crystal & system & functional & remark & isotropic HFCC of ²⁹Si [MHz] & axial component b of the ²⁹Si hyperfine tensor (A∥ = a + 2b) [MHz] \\
\hline
diamond cubic elemental silicon & interstitial gold, charge 0, spin 1/2, about Td symmetry, nucleus: Si with 4 Si at 2.35 to 2.36 Å, 9.74 Å from the atom with the most spin, mean of 12 alike & DD-PBE0 on HSE06 geometries & this charge is never the stable one; probably depends on the cell's size; the isotropic part lacks core polarization & -3.44 & -0.30 \\
4H-carborundum & aluminum-hydrogen pair (Al_Si–H_i), 4H polytype, charge -1, spin 1/2, on the quasi-cubic site of Si, about Cs symmetry, nucleus: Si with 4 C at 1.85 to 1.90 Å, 3.89 Å from the atom with the most spin, mean of 2 alike & r2SCAN on HSE06 geometries & this charge is never the stable one; the isotropic part lacks core polarization & -44.2 & -4.64 \\